First-principles data

Formula, Symmetry, Case, Method, Mean density of states in a window of roughly ±0.4 eV centred on EF [states/eV per atom]
C3 Nb1 Si1 Ta3, "Immm, No. 71", "neutral V_C center (next to 2 Nb and 4 Ta), 32-atom supercell", DFT-PBE, 0.460